Calculated properties

compound & symmetry & theory & saturation velocity by the textbook estimate [10⁵ m/s] \\
\hline
strontium gallate & Pnma, orthorhombic & r2SCAN & 1.66 \\
SrAl2O4 & C2 & r2SCAN & 0.90 \\